Simulation summary

cleavage of the Ga–N bond by aqueous OH⁻ in the GaF$_{2}$(H$_{2}$O)-NHGa(OH)$_{2}$(H$_{2}$O) cluster model of GaN, 3 extra explicit H2O, [etchant] = 1 M, hydrolysis pathway | ωB97M-V/C-PCM//B3LYP-D4 (remark: this method missed its lab check; the change with temperature is unreliable; the metal has fewer neighbors than in many solids, so may react far more easily than its film; the metal may hold too few waters; ωB97M-V's barriers on metals are below measured ones; forms with a further bridge, which can be much lower, were left out) | per-bond log10 TST rate (rate in s⁻¹) for 1 M etchant at T = 80 °C 6.3
wurtzite GaN [P63mc], Ge on Ga's site next to a vacancy of Ga, net spin 2 μB at charge 0 and 1 μB at charge -1 | r2SCAN (remark: such barriers missed their lab check, and real ones can be far lower) | Marcus barrier for conduction-band electron capture by the 0 charge state 0.66 eV | classical hole-capture energy barrier from the crossing of the configuration-coordinate curves, initial charge -1 0.39 eV | Marcus barrier for hole capture in charge state -1 0.27 eV
the gas-phase ligand exchange WHBr4 + SiH4 → WH2Br3 + SiH3Br | transition-state theory with Eckart tunneling on PW6B95-D3(BJ)//ωB97X-D3(BJ) (ωB97X-V for some structures) (remark: not checked against measurements; strong spin-orbit coupling is left out) | base-10 logarithm of the limiting high-pressure rate constant k$_{∞}$ in cm³ molecule⁻¹ s⁻¹ at 100 °C -19.9 | base-10 logarithm of the limiting high-pressure rate constant k$_{∞}$ in cm³ molecule⁻¹ s⁻¹ at 200 °C -18.5 | base-10 logarithm of the limiting high-pressure rate constant k$_{∞}$ in cm³ molecule⁻¹ s⁻¹ at 300 °C -17.6 | base-10 logarithm of the limiting high-pressure rate constant k$_{∞}$ in cm³ molecule⁻¹ s⁻¹ at 400 °C -16.9
dissociation of adsorbed Ti(CH$_{3}$)Cl$_{3}$ into adsorbed TiCl$_{3}$ and CH$_{3}$ on the Si-terminated (111) surface of C54 TiSi$_{2}$ carrying 3.7 N(CH$_{3}$)$_{2}$ per nm², A = 1.36 nm² | harmonic transition-state theory on optB88-vdW//rev-vdW-DF2 (remark: the same calculation in rev-vdW-DF2 missed its lab check on clean surfaces' barriers; the barrier may be far too high, as the path may not begin at the reactant's lowest pose; any barrier to entering the layer is left out; may be too fast, as any rise to the separated fragments isn't counted) | log10(reaction probability per collision from the gas) at 300 °C, site blocking by the layer ignored -4.7
bilayer of a-Al$_{2}$O$_{3}$ on top of a-InGa$_{3}$Zn$_{2}$O$_{8}$, In atom (bonded to 6 O at 2.06 to 2.41 Å; 2.3 Å from the defect's centre; 5.4 Å into the amorphous InGa3Zn2O8 from the other interface) at an O vacancy (charge 0; 6.5 Å into the amorphous InGa3Zn2O8 from the interface) in a stack | PBEsol ΔSCF on HSE06 geometries (remark: atoms' shifts narrowly missed their lab check; one small model of the interface) | In 3d core-level shift with respect to the mean binding energy in the interior of a-InGa$_{3}$Zn$_{2}$O$_{8}$ without the defect 0.18 eV | indium 3d chemical shift excluding final-state screening, referred to the average photoemission line inside the amorphous InGa$_{3}$Zn$_{2}$O$_{8}$ film without the defect 0.37 eV | total minus initial-state In 3d BE shift, both measured from the mean line inside the amorphous InGa$_{3}$Zn$_{2}$O$_{8}$ with the defect absent -0.19 eV
fluorinated MgO(111) with 13.1 bridging F per nm² and 6.6 adsorbed HF per nm², removal of one surface atom as H2O(g), cell area 0.92 nm² | HSE06//r²SCAN+rVV10 (remark: not checked against measurements; a rebuilt layer, which a real surface needn't reach; an upper bound) | E$_{removal}$ (easiest site found, any ligands from the surface) 0.98 eV
amorphous indium-gallium oxide (1:2 In:Ga), Ga atom (bonded to 4 O; 3.92 Å from the defect) at an O vacancy (charge +2; the missing O was bonded to 1 In and 2 Ga; nearest metals Ga at 2.0 Å, Ga at 2.1 Å, In at 2.2 Å, Ga at 3.3 Å and Ga at 3.5 Å) | LAK on r²SCAN geometries (remark: such values missed their lab check; a learned potential made the glass; the sign means little, as η is near 1) | gallium-71 quadrupolar coupling C_Q -12.8 MHz
near-interface nitrogen vacancy in a-Al$_{2}$O$_{3}$/a-Si$_{3}$N$_{4}$, 4.1 Å deep in the a-Si$_{3}$N$_{4}$ layer measured from interface 2, bonded to 2 Si | HSE06 (remark: one site in one model; this method missed its lab check; includes rebonding) | charge transition level above the a-Si$_{3}$N$_{4}$ VBM for 0 → +1, at the fixed geometry of the initial charge state 0.88 eV | reorganization energy in the final charge state, q = 0 → +1 2.05 eV | 1D configuration coordinate offset ΔQ, charge states +1/0 12.0 amu^½ Å
amorphous Ga2O3, Ga atom (bonded to 5 O; 2.91 Å from the defect) at an O vacancy holding one H (charge -1; as H on metal; the missing O was bonded to 3 Ga; nearest metals Ga at 2.0 Å, Ga at 2.0 Å, Ga at 2.6 Å, Ga at 2.7 Å and Ga at 3.0 Å) | r2SCAN (remark: not checked against measurements; a learned potential made the glass; metals trap two of the electrons; without the cell's charged background, about 0.2 eV higher per unit of positive charge; with the core hole its sign may differ) | initial-state chemical shift of the Ga 1s binding energy from its mean in the defect-free film -0.10 eV | initial-state contribution to the Ga 1s binding energy shift, referenced to the same atom with no defect present -0.06 eV
quartz (O$_{2}$Si) [P3$_{2}$21], complex formed by an interstitial copper atom and a hafnium atom occupying a silicon lattice site, charge +2, spin 1/2, about C1 symmetry, nucleus: Hf with 4 O at 1.88 to 2.02 Å, part of the defect, 2.97 Å from the atom with the most spin | HSE06 | Voronoi spin population of the atom -0.003 electrons | d-projected spin magnetization within the atom's PAW sphere -0.004 electrons
WSi2 [I4/mmm], Ge on Si's site | optB86b-vdW on r²SCAN geometries (remark: not checked against measurements; may not be converged with the cell's size) | heat of solution of germanium (references: bulk Ge and bulk Si) 0.69 eV
the reaction HCHO* → CH2* + O* on Ru(0001) precovered with 2.9 PF3 per nm², 1.02 nm² cell | harmonic transition-state theory on RPBE//rev-vdW-DF2 | 200 °C forward rate constant, log10(k/s⁻¹) 4.1 | 300 °C forward rate constant, log10(k/s⁻¹) 5.7 | 400 °C forward rate constant, log10(k/s⁻¹) 6.9 | base-10 logarithm of the per-site reverse rate constant in s⁻¹ at 300 °C and unit coverages -2.5
AlN, complex formed by a lithium atom occupying an aluminum lattice site and a gallium atom occupying an aluminum lattice site, charge -1, spin 1/2, about Cs symmetry, nucleus: N with 3 Al at 1.88 to 1.89 Å and 1 Ga at 1.97 Å, 2.97 Å from the atom with the most spin | r²SCAN on HSE06 geometries | C$_{Q}$(¹⁴N) 1.14 MHz | Voronoi spin population of the atom 0.047 electrons
W_Al at the Σ5 (210)[001] STGB of CsCl-type NiAl, Al substitutional site, 1.9 Å off the boundary plane, 1 solute/0.73 nm² | r2SCAN (remark: not checked against measurements) | E$_{seg}$ relative to a substitutional site in bulk NiAl (negative if bound) -0.58 eV
one F atom replacing one O atom in amorphous Ga-Zn oxide (Ga:Zn atomic ratio 1:5), averaged over sites | HSE06 (relaxed in HSE06) (remark: a learned potential made the glass; not checked against measurements; a lower hop is often missed; one hop doesn't show how mobile it is) | lowest single-hop migration barrier of F, charge +1 1.37 eV
reaction AlCpCl2* → AlCl2* + (Cp)* on Al/Cu-terminated η2-CuAl(001) (axes b < c < a) | rev-vdW-DF2 (remark: this method missed its lab check) | energy barrier for the surface reaction from the adsorbed initial state 0.71 eV | E$_{a}$,app (from the gas-phase reactant) -1.56 eV
amorphous In-Ga oxide (In:Ga = 1:1), Ga atom (with a share of the trapped electrons; neighbours O at 1.89, 1.92 and 1.94 Å; nearest metal In at 2.60 Å; 1.66 Å from the defect) at an O vacancy with one H 2.1 Å away (charge -1; as H on metal; the missing O was bonded to 3 Ga; the metals nearest to the vacant site are Ga at 1.7 Å, In at 1.7 Å, Ga at 2.7 Å, Ga at 3.3 Å and Ga at 3.4 Å) | r²SCAN ΔSCF (remark: not checked against measurements; a learned potential made the glass; metals trap two of the electrons, and in HSE06 such forms are almost never as stable as charge +1; includes a lasting rearrangement of the glass; without the cell's charged background, about 0.2 eV higher per unit of positive charge) | XPS chemical shift ΔE$_{b}$ of the Ga 2p level relative to its mean in the defect-free film -0.07 eV
substitutional defect Nb_Sn in an unsupported 1T-SnS$_{2}$ sheet one monolayer thick | rev-vdW-DF2 (remark: such values missed their lab check) | (0/1+) defect level above the top of the valence band 0.75 eV | (0/1+) defect level below the bottom of the conduction band 0.74 eV | vacuum-referenced (+1/0) charge transition level -6.20 eV | (1-/0) defect level above the top of the valence band 1.46 eV | (1-/0) defect level below the bottom of the conduction band 0.02 eV | vacuum-referenced (0/-1) charge transition level -5.48 eV
gas-phase dissociation CoCp(CO)(thf)⁺ → Co(CO)(thf) + Cp⁺, thf: tetrahydrofuran | ωB97M-V//ωB97X-D3(BJ) (remark: not checked against measurements) | dissociation energy (T = 0 K) 5.60 eV
AsGa, complex formed by the gallium vacancy and a silicon atom occupying a gallium lattice site, charge -2, Cs symmetry, atom: the defect's Si, with 4 As as neighbours | r2SCAN | highest single-atom vibrational wavenumber with all other atoms frozen 354 cm-1 | middle principal Einstein frequency of the atom with the rest of the lattice held fixed 326 cm-1 | Einstein-oscillator wavenumber ν̃_E for one atom vibrating along its axis of smallest force constant in an otherwise rigid lattice 324 cm-1
Al_Zr–V_O complex at the 180° (010) domain wall in orthorhombic Pca2_1 ZrO$_{2}$, same sign of tetragonal distortion in both domains, no polar-layer offset, defect of charge +1 at fractional coordinates (0, 0, 0) and (0.25, -0.25, -0.25) of the paraelectric parent, 3-coordinated oxygen site, wall area 54 Å² per defect | LDA on r²SCAN+rVV10 geometries (remark: not checked against measurements; uncorrected for its images' field, which can attract the wall) | absolute value of the defect energy difference between the two domains 0.109 eV
Au [Fm$\bar{3}$m], Pt substituting for Au at the (111) coherent twin boundary | PBEsol on rescaled r²SCAN geometries (VASP) (remark: not checked against measurements) | segregation energy at the site closest to the fault plane (negative = bound) 0.038 eV | E$_{seg}$ at the most stable site near the fault, negative for binding 0.024 eV
(0001) surface of β-Si$_{3}$N$_{4}$ covered with NH$_{2}$ (6.0 nm⁻²) and NH (6.0 nm⁻²), reaction N-H* + N-InMe2* → (N)2InMe* + CH4 (later ligand exchange; following N-H* + InMe3 → N-InMe2* + CH4; the grafted In is bonded to one N and two NH2 of the surface), simulation cell of area 1.50 nm² | rev-vdW-DF2//r²SCAN+rVV10 (remark: r2SCAN+rVV10 missed its lab check on barriers) | E$_{a}$ 1.22 eV | reverse barrier from the adsorbed products 1.64 eV
the reaction Sc(N(CH3)2)3* → Sc(N(CH3)2)2* + N(CH3)2* on Al/Sc-terminated Al3Sc(111) precovered with 3.4 N(CH3)2 per nm², 2.03 nm² cell | r²SCAN+rVV10//rev-vdW-DF2 (remark: the same calculation in rev-vdW-DF2 missed its lab check on clean surfaces' barriers; the layer rearranges into a higher form than its reference, and a lower one may exist; an adsorbed state may be short-lived) | energy barrier for the surface reaction from the adsorbed initial state 1.21 eV
non-crystalline In–Ga–Zn oxide with [In]:[Ga]:[Zn] = 1:4:1, O atom (bonded to 2 In, 1 Ga and 1 Zn; 3.88 Å from the defect) at interstitial H (charge -1; as a hydroxyl; nearest metals Ga at 2.4 Å, Zn at 2.5 Å, Ga at 2.8 Å, In at 2.8 Å and Zn at 3.0 Å) | LAK on r²SCAN geometries (remark: such values missed their lab check; a learned potential made the glass; metals trap two of the electrons, and in HSE06 such forms are almost never as stable as charge +1) | C_Q (e²qQ/h) of ¹⁷O -1.82 MHz
amorphous indium-gallium oxide (2:1 In:Ga), In atom (bonded to 6 O; 3.16 Å from the defect) at an O vacancy holding one H (charge +1; as H on metal; the missing O was bonded to 2 In and 1 Ga; nearest metals Ga at 1.9 Å, In at 2.3 Å, In at 2.6 Å, In at 3.2 Å and In at 3.4 Å) | r2SCAN (remark: such values missed their lab check, which had only other elements; a learned potential made the glass) | indium-115 quadrupolar coupling C_Q 303 MHz | quadrupolar asymmetry parameter η$_{Q}$ 0.27
monoclinic O$_{2}$Zr [P2$_{1}$/c], complex formed by a hafnium atom occupying a zirconium lattice site and a gallium atom occupying a zirconium lattice site, charge 0, spin 1/2, about C1 symmetry, nucleus: O with 3 Zr at 2.05 to 2.21 Å, 2.72 Å from the atom with the most spin | r²SCAN on HSE06 geometries (remark: a lower, rearranged state exists) | Voronoi spin population of the atom 0.066 electrons
O interstitial near the interface of SiO$_{2}$ on the (0001) and (000-1) faces of 4H-SiC, model 3, 0.3 Å into the 4H-SiC from interface 1, the Si face, (0001), of 4H-SiC against SiO2, bonded to 2 Si at charge 0, bonded to 2 Si at charge -2 | HSE06 (remark: one site in one model; its depth differs with its charge; this method missed its lab check) | isotropic 17O hyperfine splitting constant of the atom bearing the most spin density, in the -1 charge state -44.0 MHz
gaseous V(NtBu)I3⁺, doublet, cation of: (tert-butylimido)triiodovanadium | ωB97X-D3(BJ) | vanadium–nitrogen distance 1.564 Å | shortest centre–ligand V–I bond distance 2.432 Å | center-to-ligand d$_{max}$(V–I) 2.535 Å | smallest I–V–I bond angle 79 degrees | widest I–V–I angle 125 degrees | θ_I-V-N 108 degrees
amorphous In-Ga-Zn oxide (In:Ga:Zn = 3:1:2), Ga atom (with a share of the trapped electrons; neighbours O at 1.88, 1.90 and 1.93 Å; nearest metal Zn at 2.41 Å; 2.97 Å from the defect) at interstitial H (charge -1; as a hydroxyl; nearest metals Ga at 2.3 Å, In at 2.6 Å, In at 2.8 Å, In at 2.8 Å and Ga at 3.0 Å) | r2SCAN (remark: a learned potential made the glass; it may ionize in a larger cell; metals trap two of the electrons, and in HSE06 such forms are almost never as stable as charge +1) | Δn$_{s}$ in the atomic sphere relative to the same atom without the defect 0.09
interstitial oxygen near the interface between amorphous Al$_{2}$O$_{3}$ and monolayer MoS$_{2}$, z = 5.5 Å into a-Al$_{2}$O$_{3}$ (z = 0 at interface 1), bonding neighbors: q = +1, 2 Al + 1 O, and q = -2, 3 Al | HSE06+D3(BJ) (remark: one site in one model; a metastable level; not converged with the cell's size; its depth differs with its charge; this method missed its lab check; includes rebonding) | 1D configuration coordinate offset ΔQ, charge states -1/-2 9.8 amu^½ Å
step HCl* → Cl* + H* on the Si-terminated NbSi$_{2}$(10$\bar{1}$2) surface with a Cl precoverage of 5.2 nm⁻², A = 1.53 nm² | optB88-vdW//rev-vdW-DF2 (remark: the same calculation in rev-vdW-DF2 missed its lab check on clean surfaces' barriers; any barrier to entering the layer is left out) | E$_{a}$,app (from the gas-phase reactant) -0.05 eV